vdW-DF predicts that NaBiAsBr (R3m) has an effective mass of electrons of 0.28 m_e.
r2SCAN+rVV10 predicts that Mg4ZnO5 (C2/m) has an effective mass of electrons of 0.35 m_e.
GGA-PBEsol gives HfZrGe2O8 (I-4m2, #119) an effective mass of electrons of 0.50 m_e.
GGA-PBEsol gives Mg4Se3Te (Cm) an effective mass of electrons of 0.18 m_e.
GGA-PBEsol predicts that Lu4S5O (C2, #5) has an effective mass of electrons of 0.72 m_e.
GGA-PBE gives SnGeSi8 (P1, #1) (remark: doubtful) an effective mass of electrons of 0.26 m_e.
PBE+D3(BJ) predicts that a sheet of GeCrTe3 (R-3) (1 layer) (remark: doubtful: the gap is so narrow that the bands may be inverted) has an effective mass of electrons of 0.68 m_e.
r2SCAN meta-GGA predicts that Cd6S3TeSe2 (P31m, #157) has an effective mass of electrons of 0.12 m_e.
GGA-PBE predicts that Mg2Ag4SiGeTe8 (C2, #5) has an effective mass of electrons of 0.09 m_e.
GGA-PBEsol gives Th2SiGeO8 (I-4m2, #119) an effective mass of electrons of 0.67 m_e.
In experiments on InS (orthorhombic, Pnnm), the electron mass is 0.4 m_e. r2SCAN+rVV10 predicts that InS (P63/mmc) has an effective mass of electrons of 0.18 m_e.
GGA-PBEsol predicts that Ge6Se7S5 (P1) has an effective mass of electrons of 1.06 m_e.
GGA-PBEsol predicts that LiCa2Mg2B3N6 (Fmmm, #69) has an effective mass of electrons of 0.38 m_e.
r2SCAN+rVV10 gives SrPb2MgNb2O9 (P-3m1, #164) an effective mass of electrons of 0.72 m_e.
PBE+D3(BJ) predicts that Cd3Zn5S8 (Pm) has an effective mass of electrons of 0.17 m_e.
PBE+D3(BJ) predicts that In2AlGaO6 (Pm, #6) has an effective mass of electrons of 0.22 m_e.
PBE+D3(BJ) gives In2SeS (R3m, #160) an effective mass of electrons of 0.10 m_e.
DFT-LDA gives Zn4Te3Se (P-43m, #215) an effective mass of electrons of 0.08 m_e.
PBE+D3(BJ) predicts that a sheet of InGaSe2 (P63mc) (2 layers) has an effective mass of electrons of 0.14 m_e.
GGA-PBE gives ScBr2Cl (Pm) (remark: doubtful: it relaxed to a cell whose proportions differ from the given one's by over 8%) an effective mass of electrons of 1.34 m_e.
vdW-DF predicts that Ga4AlAs5 (Cm, #8) has an effective mass of electrons of 0.03 m_e.
AM05 gives Al2InGa3AsN5 (P3, #143) an effective mass of electrons of 0.17 m_e.
DFT-LDA gives InAlS3 (R32, #155) an effective mass of electrons of 0.13 m_e.
PBE+D3(BJ) predicts that a sheet of BiSbTe3 (C2/m, #12) (number of layers: 1) has an effective mass of electrons of 0.10 m_e.